Computed values

cubic Au2Si (Fm-3m, #225)
functional: SCAN
volume per atom: 17.2 Å3/atom